Calculated properties

| formula | space group | system | theory | remark | result |
|---|---|---|---|---|---|
| GaAlAsSb | R3m, No. 160 | - | PBE+D4 | doubtful | C$_{44}$ 30.37 GPa; ν$_H$ 0.269; empirically predicted hardness H$_V$ 4.846 GPa; polycrystalline P-wave velocity 4.660 km s⁻¹; polycrystalline shear wave velocity 2.621 km s⁻¹; θ$_D$^el 292.8 K |
| InAl2Sb3 | P3m1 | - | GGA-PBEsol | - | computed energy band gap 0.65 eV |
| AlBN$_2$ | P3m1, No. 156 | pressure: 4 GPa | DFT-LDA | without LO-TO splitting | top zone-centre optical mode 1049 cm^-1 |
| SrGa$_2$Al$_2$ | Imm2, No. 44 | - | GGA-PBE | - | E$_f$ -0.33 eV/atom |